Simulation summary

unpassivated silicon (100) in the p(2×2) tilted-dimer structure, I atom (bonded to Si of the surface; one of 2 alike) of reacted SiI4 (split into I2Si (on Si) and 2 × I (on Si)), adsorption density 0.85 nm⁻² by r²SCAN+rVV10 (remark: other products may be lower) => bond length I-Si (to the surface) 2.51 Å, height above the adsorbate-free surface's top heavy atom 1.9 Å
clean (111) surface of rhodium, I atom (in ISi; bonded to Si) of reacted SiI4 (split into ISi (on Rh) and 3 × I (on Rh)), adsorption density 1.01 nm⁻² by r²SCAN+rVV10 (remark: other products may be lower) => bond length I-Si 2.45 Å, height above the adsorbate-free surface's top heavy atom 4.1 Å
bare (0001) surface of α-Al₂O₃, I atom (in I3Si; bonded to Si) of reacted SiI4 (split into I3Si (on Al and O) and I (on Al)), adsorption density 0.73 nm⁻² by r²SCAN+rVV10 (remark: other products may be lower) => bond length I-Si 2.43 Å, height above the adsorbate-free surface's top heavy atom 5.4 Å
clean NiSi(010) (Pnma setting, b the shortest axis), I atom (bonded to Si and Ni of the surface; one of 2 alike) of reacted SiI4 (split into I2Si (on Ni and Si) and 2 × I (on Ni and Si)), adsorption density 0.89 nm⁻² by r²SCAN+rVV10 (remark: the thin slab distorts; the surface is metastable, as it has a lower form; other products may be lower) => bond length I-Si (to the surface) 2.63 Å, bond length I-Ni (to the surface) 2.81 Å, height above the adsorbate-free surface's top heavy atom 2.1 Å